First-principles data

At the dielectric-dependent range-separated hybrid r2SCAN level, Pb on B's site in free-standing monolayer h-BN (remark: such values missed their lab check) shows a transition level above valence band (+1/0) of 1.16 eV, a transition level relative to the vacuum level (+1/0) of -6.69 eV, a transition level above valence band (0/-1) of 3.30 eV and a transition level relative to the vacuum level (0/-1) of -4.54 eV.
According to r2SCAN+rVV10 on r2SCAN geometries, aluminum interstitial in amorphous GeO2 (energetically preferred site of each cell, arithmetic mean over cells) (remark: not checked against measurements; a learned potential made the glass) has a transition level above valence band (+3/+1) of 1.00 eV.
At the hybrid DFT (HSE06) level, B adsorbed on free-standing single-layer 2H-MoS2 (remark: the same atoms are lower as another defect; a charge is only barely stable; such values missed their lab check) shows a transition level above valence band (0/-1) of 2.15 eV, a transition level below conduction band (0/-1) of 0.07 eV and a transition level relative to the vacuum level (0/-1) of -4.23 eV.
According to r2SCAN+rVV10 + SOC, W-site Os in free-standing 2H-WSe2 single layer (remark: such values missed their lab check) has a transition level above valence band (0/-1) of 1.47 eV, a transition level below conduction band (0/-1) of -0.06 eV and a transition level relative to the vacuum level (0/-1) of -3.62 eV.